{"formula": "Hf3As4", "sg": "I-43d", "xc": "DFT-HSE06", "remark": "doubtful: it includes the strain energy of another functional's geometry", "ΔE_f [eV atom⁻¹]": -0.95}
{"formula": "CdGeTeO6", "sg": "P312", "xc": "DFT (LDA)", "ΔE_f [eV atom⁻¹]": -1.64}
{"formula": "CdZn3Te2Se2", "sg": "Pmm2", "xc": "DFT-HSE06", "ΔE_f [eV atom⁻¹]": -0.70}
{"formula": "AlGaTe2", "sg": "Cm", "xc": "r²SCAN+rVV10", "remark": "doubtful: it includes the strain energy of another functional's geometry", "ΔE_f [eV atom⁻¹]": -0.44}
{"formula": "bismuth(III) selenide", "sg": "P-3m1", "expt.": "Bi2Se3 (R-3m): formation enthalpy = -145.5 kJ/mol (298.15 K, selected average of experimental determinations)", "xc": "rVV10", "ΔE_f [eV atom⁻¹]": -0.37}
{"formula": "NiRhAl2", "sg": "P4/mmm", "xc": "BEEF-vdW", "ΔE_f [eV atom⁻¹]": -0.84}
{"formula": "Y2NBi", "sg": "P4/nmm", "xc": "DFT-HSE06", "ΔE_f [eV atom⁻¹]": -1.46}
{"formula": "Ge2Sn2Si3C", "sg": "Amm2", "xc": "DFT-HSE06", "ΔE_f [eV atom⁻¹]": 0.36}
{"formula": "RhNiCu", "sg": "P4mm", "xc": "SevenNet-0 (machine-learned potential)", "ΔE_f [eV atom⁻¹]": 0.09}
{"formula": "Hf2Ti4CN5", "sg": "P3m1", "xc": "DFT-PBEsol", "ΔE_f [eV atom⁻¹]": -1.73}
{"formula": "BaCO3", "sg": "Imm2", "expt.": "BaCO3 (witherite, Pnma): formation enthalpy = -1213 kJ/mol (298 K)", "xc": "DFT-HSE06", "ΔE_f [eV atom⁻¹]": -2.35}
{"formula": "K4SiGeAs4", "sg": "I222", "xc": "PBEsol+D3(BJ)", "ΔE_f [eV atom⁻¹]": -0.42}
{"formula": "HfZrPtTe4S2", "sg": "Cm", "xc": "LAK", "remark": "doubtful: it includes the strain energy of another functional's geometry", "ΔE_f [eV atom⁻¹]": -0.76}
{"formula": "FeIr2Mg3", "sg": "P4/mmm", "xc": "BLYP", "remark": "not the ground state; doubtful: it includes the strain energy of another functional's geometry", "ΔE_f [eV atom⁻¹]": -0.27}
{"formula": "Ge4RuP4", "sg": "P1", "xc": "TPSS", "remark": "doubtful: it includes the strain energy of another functional's geometry", "ΔE_f [eV atom⁻¹]": -0.20}
{"formula": "NaLiGeF6", "sg": "P312", "xc": "r²SCAN+D3(BJ)-ATM", "ΔE_f [eV atom⁻¹]": -2.97}
{"formula": "Pb2ZrTaO6", "sg": "R3m", "xc": "DFT-r2SCAN", "ΔE_f [eV atom⁻¹]": -2.45}
{"formula": "HgZn3S2Se2", "sg": "Pmm2", "xc": "rSCAN", "ΔE_f [eV atom⁻¹]": -0.72}
{"formula": "Na2LiInBr4Cl2", "sg": "P1", "xc": "DFT-PBEsol", "ΔE_f [eV atom⁻¹]": -1.46}
{"formula": "AgTlSnCl3F3", "sg": "P1", "xc": "SevenNet-l3i5 (machine-learned potential)", "ΔE_f [eV atom⁻¹]": -1.52}
{"formula": "Ba3Au2Hg2As4", "sg": "P-3m1", "xc": "DFT-r2SCAN", "ΔE_f [eV atom⁻¹]": -0.85}
{"formula": "CsCaLaCl6", "sg": "P312", "xc": "WC", "remark": "doubtful: it includes the strain energy of another functional's geometry", "ΔE_f [eV atom⁻¹]": -2.38}
{"formula": "MnNiAl", "sg": "P4/nmm", "xc": "DFT-r2SCAN", "ΔE_f [eV atom⁻¹]": -0.21}
{"formula": "Ga2Al3P5", "sg": "Imm2", "xc": "DFT-PBEsol", "ΔE_f [eV atom⁻¹]": -0.50}